one absorbed water molecule (undissociated or split into a hydroxyl pair) in amorphous InGaZnO4 at a reduced mass density of 5.24 g/cm³ (at a site beside a void where it rests at charge 0 as two hydroxyls, with O bonded to Zn at 2.04 Å, In at 2.21 Å, Zn at 2.27 Å, and O bonded to Zn at 1.98 Å, In at 2.15 Å, Fermi level at the conduction band minimum, against water vapour) was studied in r2SCAN meta-GGA (remark: a learned potential made the glass; not checked against measurements, and a related check on crystals missed; without dispersion; one site in one model), where its defect formation energy, q = 0 equals -1.35 eV.